With r²SCAN, we obtain for PdBa₂S (R3̄m, #166) (on the lattice of Ba2PdSe) an incompressibility of 29 GPa.
With r²SCAN, we obtain for GaCdCuIr (I4̄m2, #119) a V/N of 14.9 Å³ per atom.
Calculations on α-PbO2-type GeO₂ (-3% biaxial strain in the (010) plane) with r²SCAN yield a strain energy of 27.21 meV per atom and an average in-plane stress (tensile positive) of -15.72 GPa.
Calculations on NiC₂N₂SeS (Cm, #8) (spins 120° spiral) with rev-vdW-DF2 yield a net spin moment of 0.00 Bohr magnetons per atom.
Calculations on A15 Nb₃Si (+2.4% uniaxial strain along [001]) with r²SCAN yield a density ρ of 7.630 g/cc, a mean nearest-neighbour distance of 2.595 Å, a minimum distance from Si to its nearest neighbors of 2.843 Å, a d_max from Si to its first coordination shell of 2.885 Å and an average transverse strain of -0.706 %. In the lab, unstrained Nb3Si (Ti3P type, P42/n) shows a density of 7.53 g/cm³.
With PBEsol+DMFT, we obtain for TiAlO3 (R-3) a largest long-lived d-shell local moment in the paramagnetic state of 0.629 Bohr magnetons, a highest instantaneous on-site magnetic moment of the d electrons of 1.360 Bohr magnetons and a m*/m_band of 2.178.
With HSE12+SOC, we obtain for Ga₂AuRh₂MnTi₂ (P4̄m2, #115) (on the lattice of Ti2MnRh2CuGa2) a calculated Eg of 0.00 eV.
With HSE06, we obtain for Ni₄BaO₈ (R3̄m, #166) a net spin moment of 0.15 Bohr magnetons per atom.
Calculations on FeAgO4 (I-4) with GGA-PBEsol yield a V/N of 14.2 Å³ per atom.
With vdW-DF-C09, we obtain for Al₂AgBa (R3̄m, #166) a N(E) within ~0.2 eV of EF of 0.808 states/eV per atom and an avg. Fermi velocity vF of 4.124 10⁵ m/s.
Calculations on PdPt₆Fe (P4/mmm, #123) with SCAN yield a net spin moment of 0.62 Bohr magnetons per atom.
Calculations on Ge₄SnS₃Te₂ (R3m, #160) (on the lattice of Cd4SnS3Te2) with rev-vdW-DF2 yield a calculated Eg of 0.42 eV.
Calculations on Ni₃Pt₂Mn (Pmmm, #47) (at 4 GPa) with LDA yield a calculated Eg of 0.00 eV.
Calculations on InKCl₃ (R3̄, #148) with LDA yield a formation energy from the elements of -1.70 eV atom⁻¹.
With r²SCAN, we obtain for LiAg₄Sc₅ (P4/mmm, #123) an elastic constant C33 of 82.57 GPa, an elastic constant C44 of 40.21 GPa, a νH of 0.321, an aggregate compressional wave velocity VP of 4.379 km s⁻¹, a polycrystalline transverse sound velocity of 2.250 km s⁻¹ and an elastic Debye temperature θD of 275.7 K.
Calculations on C₆Cl₈O₄ (P1̄, #2) with SevenNet-0+D3(BJ) (machine-learned potential) (remark: doubtful: it relaxed to a cell whose proportions differ from the given one's by over 8%; without LO-TO splitting) yield a highest Γ-point phonon frequency of 1771 cm⁻¹.